Simulation summary

Q: What does r2SCAN+U and HSE06 give for MgV2O4 (space group #8)?
A: The maximum polar-mode LO frequency ωLO is 760 cm^-1.

Task: estimate the r2SCAN result for Y3NiAlS7 (space group P63) (at 600 K).
Answer: cubic anharmonic force as a percentage of the harmonic force at classical thermal displacements 25, 4ph percentage of the scattering rate of heat-carrying modes 7 and 100 × κC/(κP + κC) 29

Task: estimate the HSE06 + spin-orbit coupling result for holes in magnesium fluoroborate (Mg(BF4)2) (space group #12) (remark: The holes are so heavy that they may hop rather than move in bands, which the calculation assumes).
Answer: thermoelectric power at 900 K and a carrier density of 1e+18 cm⁻³ 913 μV K⁻¹, thermoelectric power at 900 K and a carrier density of 1e+19 cm⁻³ 715 μV K⁻¹, thermoelectric power at 900 K and a carrier density of 1e+20 cm⁻³ 517 μV K⁻¹ and thermoelectric power at 900 K and a carrier density of 1e+21 cm⁻³ 320 μV K⁻¹

Q: What does r2SCAN+rVV10 give for Ba2ZnSb2 (space group #72) (at a temperature of 300 K)?
A: The 50% quantile of the κL-weighted phonon frequency distribution is 34 cm^-1 and the 90% quantile of the κL-weighted phonon frequency distribution is 82 cm^-1.

Task: estimate the r2SCAN+U result for Ba3CaFe2O9 (space group #194).
Answer: 298 K rms displacement ⟨u_c²⟩^(1/2) of barium atoms 0.098 Å, rms displacement of Ba perpendicular to c at 298 K 0.083 Å, 298 K rms displacement ⟨u_c²⟩^(1/2) of calcium atoms 0.066 Å, rms displacement of Ca perpendicular to c at 298 K 0.069 Å, 298 K rms displacement ⟨u_c²⟩^(1/2) of iron atoms 0.060 Å and rms displacement of Fe perpendicular to c at 298 K 0.061 Å

Q: What does r2SCAN+rVV10 give for Cs2SnS3 (space group #12) (at a temperature of 300 K)?
A: The lattice thermal conductivity along the a axis is 0.41 W/m-K, the κL along b is 0.62 W/m-K and the lattice thermal conductivity along the c axis is 0.40 W/m-K.

Q: What does PBEsol + spin-orbit coupling give for SrPtIn2 (space group #63)?
A: The phonon cutoff energy is 21 meV.

Task: estimate the HSE06 + spin-orbit coupling result for n-type carriers in La3AgGeS7 (space group #173).
Answer: thermoelectric power at 600 K and a carrier density of 1e+18 cm⁻³ -613 μV K⁻¹, thermoelectric power at 600 K and a carrier density of 1e+19 cm⁻³ -415 μV K⁻¹, thermoelectric power at 600 K and a carrier density of 1e+20 cm⁻³ -219 μV K⁻¹ and thermoelectric power at 600 K and a carrier density of 1e+21 cm⁻³ -51 μV K⁻¹

Task: estimate the r2SCAN+U result for MnSnSb2O8 (space group #65) (at a temperature of 600 K).
Answer: lattice thermal conductivity along the a axis 13 W/m-K, κL along b 7.4 W/m-K and lattice thermal conductivity along the c axis 14 W/m-K

Q: What does HSE06 + spin-orbit coupling give for Ti3Ni4Bi2Sb2 (space group #121)?
A: The equilibrium electron-hole pair density of the undoped crystal at 300 K is 2.4e+14 per cm³, the equilibrium electron-hole pair density of the undoped crystal at 600 K is 3.2e+17 per cm³ and the equilibrium electron-hole pair density of the undoped crystal at 900 K is 5.1e+18 per cm³.

Task: estimate the r2SCAN+U result for MgMnP4O12 (space group C2/c).
Answer: single-axis rms displacement u_rms (Mg, 0 K) 0.052 Å, single-axis rms displacement u_rms (Mn, 0 K) 0.043 Å, single-axis rms displacement u_rms (P, 0 K) 0.041 Å and single-axis rms displacement u_rms (O, 0 K) 0.061 Å

Q: What does r2SCAN+rVV10 and r2SCAN give for CdZn2Se3 (space group #9)?
A: The C11 is 101 GPa, the C12 is 48.1 GPa, the C13 is 40.1 GPa, the C22 is 102 GPa, the C23 is 40.8 GPa and the C33 is 105 GPa.